DFT results

tetragonal CdSiP$_2$ in I$\bar{4}$2d
functional: DFT-PBE
remark: the highest polar mode's
ν$_{TO}$(Γ): 458 1/cm

AlN
functional: revPBE+D3
remark: the highest polar mode's
ν$_{TO}$(Γ): 680 1/cm
expt.: zone-centre TO phonon = 82.9 meV, or 669 cm⁻¹

calcite-type FeBO$_3$
functional: PBE+U
remark: the highest polar mode's
ν$_{TO}$(Γ): 1167 1/cm

ZnTe
functional: AM05
ν$_{TO}$(Γ): 177 1/cm
expt.: zone-centre TO phonon = 182 cm⁻¹

antimonselite (Sb$_2$Se$_3$)
functional: RPBE
remark: it relaxed far from the starting structure; the highest polar mode's
ν$_{TO}$(Γ): 228 1/cm

zinc-blende CuI
functional: r2SCAN+D3
ν$_{TO}$(Γ): 138 1/cm
expt.: zone-centre TO phonon = 126 cm⁻¹ (zincblende, k = 0)

Cs2HfF6 in P-3m1
functional: DFT-r2SCAN
remark: the highest polar mode's
ν$_{TO}$(Γ): 469 1/cm

cubic KTaO$_3$ in Pm$\bar{3}$m
functional: SCAN
remark: the highest polar mode's
ν$_{TO}$(Γ): 516 1/cm

rock-salt EuTe
functional: r2SCAN+D3
ν$_{TO}$(Γ): 115 1/cm
expt.: zone-centre TO phonon = 111.7 cm⁻¹ (2 K, IR measurements)

monoclinic Li$_3$NiCoMnO$_6$ in C2
functional: r2SCAN+D3
remark: the highest polar mode's
ν$_{TO}$(Γ): 616 1/cm

rock-salt MgS in Fm$\bar{3}$m
functional: BEEF-vdW
ν$_{TO}$(Γ): 218 1/cm
expt.: zone-centre TO phonon = 251 cm⁻¹ (NaCl type)

beta-SiC
functional: DFT-PBE
ν$_{TO}$(Γ): 775 1/cm
expt.: zone-centre TO phonon = 795 cm⁻¹ (zincblende, Raman)

NaCl-type KBr
functional: rVV10
ν$_{TO}$(Γ): 124 1/cm
expt.: zone-centre TO phonon = 117 cm⁻¹

B2 CsI
functional: B3LYP
ν$_{TO}$(Γ): 40.0 1/cm
expt.: zone-centre TO phonon = 64 cm⁻¹

rock-salt RbF in Fm$\bar{3}$m
functional: revTPSS
ν$_{TO}$(Γ): 135 1/cm
expt.: zone-centre TO phonon = 154 cm⁻¹

normal spinel ZnFe$_2$O$_4$
functional: revPBE+D3
remark: the highest polar mode's
ν$_{TO}$(Γ): 482 1/cm